crystal, space group, functional, strongest IR peak position [cm^-1], IR intensity of the most intense mode [km/mol], sum of infrared (IR) band intensities [km/mol], highest polar LO phonon frequency [cm^-1]
PbZrS3, Pnma, DFT-r2SCAN, 154, 1517, 3232, 339
Sm₃GaO₆, Cmc2₁, DFT-r2SCAN, 312, 1441, 7506, 668
Cu₂ZnSiTe₂S₂, Fmm2, DFT-r2SCAN, 417, 611, 1981, 444
Li₆Zr₆HCl₁₈, P1, r2SCAN and HSE06, 204, 692, 8045, 814
CaZr(AsO4)2, I-4m2, DFT-r2SCAN, 767, 3521, 9494, 955
Ag₂GeF₈, C2/m, r2SCAN+rVV10 and HSE06, 563, 761, 2944, 665
calcium monoaluminate, P2₁, DFT-r2SCAN, 826, 397, 4405, 941
K2Se3, Cmc21, r2SCAN+rVV10 and r2SCAN, 232, 191, 509, 252
CaCuScTeSe₂, Cmcm, DFT-r2SCAN, 166, 874, 2365, 271
Na2O, Fm-3m, DFT-r2SCAN, 298, 794, 794, 449
BaLu₂O₄, Fd3̄m, DFT-r2SCAN, 259, 3319, 5194, 541
Sr₂Ir(OH)₈, P2₁/c, r2SCAN and HSE06, 2945, 2919, 14178, 3761
Co₃AsO₈, C2/m, r2SCAN+U and HSE06, 562, 1731, 8115, 710
VF3·2H2O, P21/c, r2SCAN+U+rVV10 and HSE06, 3348, 1424, 9092, 3494
sodium cuprate(III), C2/m, DFT-r2SCAN, 603, 1168, 1625, 723
itsiite (Ba₂CaSi₄B₂O₁₄), -, DFT-r2SCAN, 921, 2726, 17706, 1176
zinc metaarsenite, P2₁/c, r2SCAN+rVV10 and r2SCAN, 592, 1168, 4435, 803
BaCrP₂O₇, P1̄, r2SCAN+U and HSE06, 1045, 1015, 7017, 1258
AgBiP₂Se₆, R3̄, r2SCAN+rVV10 and r2SCAN, 426, 1196, 2543, 454
monoclinic Ba₂BiSbO₆, -, DFT-r2SCAN, 504, 1616, 10735, 650
CsGaS₃, P2₁/c, r2SCAN+rVV10 and r2SCAN, 318, 134, 727, 490
MnAlO₃, P1̄, r2SCAN+U and HSE06, 554, 723, 4472, 834
Mg6MnO8, Fm-3m, PBEsol+U, 417, 5269, 8537, 690
Rb₆Te₂O₉, C2/c, DFT-r2SCAN, 605, 631, 5151, 810